DFT results

CaBaSi in Pnma, (100) face, thickness t = 12.7 Å / r²SCAN / electron affinity 3.63 eV
AgYBaSe3 in Cmcm, (110) face, thickness t = 4.0 Å / r²SCAN+rVV10 / electron affinity 3.46 eV
SnInScF6 in P3, isolated sheet, 2-layer / rVV10 (remark: doubtful) / electron affinity 5.36 eV
Al2SiTe in I-42d, (110) face, thickness t = 6.3 Å / optB88-vdW / electron affinity 4.95 eV
BaScIrO6 in P312, (11-20) surface, 5.3 Å film / PBEsol / electron affinity 5.23 eV
Sc3NO3 in P21/m, (010) face, thickness t = 4.7 Å / HSE06 / electron affinity 2.34 eV
CoKRb2H6 in Fm-3m, (110) face, thickness t = 5.9 Å / r²SCAN / electron affinity 0.99 eV
magnesium sesquicarbide (Mg2C3) in C2/m, (100) face, thickness t = 18.6 Å / r²SCAN+D3(BJ) / electron affinity 2.99 eV
BiSn2SbSe5 in Cm, (010) face, thickness t = 11.7 Å / TM / electron affinity 3.74 eV
VSe2H in R3m, isolated sheet, 2-layer / vdW-DF3-opt1 / electron affinity 4.64 eV
CdNaAs in Pnma, (001) face, thickness t = 8.0 Å / LDA / electron affinity 2.99 eV
IrSiTe in P21/c, (100) face, thickness t = 5.8 Å / r²SCAN / electron affinity 5.15 eV
K2RbH2F in I4/mmm, (110) face, thickness t = 11.2 Å / r²SCAN / electron affinity 0.35 eV
sodium iron trifluoride (NaFeF3) in Pnma, (001) face, thickness t = 8.1 Å / r²SCAN / electron affinity 2.80 eV
AlGaAsSb in Pmm2, (010) face, thickness t = 18.8 Å / rVV10 / electron affinity 4.19 eV
palladium selenite (PdSeO3) in C2/m, isolated sheet, 2-layer / rVV10 / electron affinity 4.58 eV
K2CdGeSe4 in I-42m, (100) surface, 7.9 Å film / PBEsol / electron affinity 3.63 eV
zircon-type scandium vanadate in I41/amd, (110) face, thickness t = 4.8 Å / r²SCAN+D3(BJ)-ATM / electron affinity 4.90 eV
Ga2Si2O7 in C2/m, (110) face, thickness t = 4.8 Å / PBEsol / electron affinity 4.94 eV
CrSCl in Pmmn, sheet, 1 layer / HSE12 / electron affinity 5.17 eV
PbCoO6At in P312, (11-20) face, thickness t = 7.8 Å / SOGGA / electron affinity 5.68 eV
AuScCaTe3 in P21/m, (010) face, thickness t = 10.3 Å / HISS / electron affinity 4.02 eV
CaBa2F6 in Immm, (010) face, thickness t = 8.9 Å / r²SCAN+SOC / electron affinity 3.17 eV
Cd2SeTe in P4/nmm, (100) surface, 4.2 Å film / PBEsol / electron affinity 4.14 eV